monoclinic B2S2O9 (space group C2) / DD-r2SCANH / calculated band gap 11.67 eV
14H-silicon carbide / r2SCAN meta-GGA / calculated band gap 2.17 eV [observed: SiC (phase not stated): band gap = 3.0 eV (indirect)]
trigonal ZrSnSe4 (space group P-3m1) / HSE06 hybrid DFT / calculated band gap 0.88 eV
orthorhombic Mg2ZnTe3 (space group Cmc21) / HSE06 hybrid DFT / calculated band gap 2.96 eV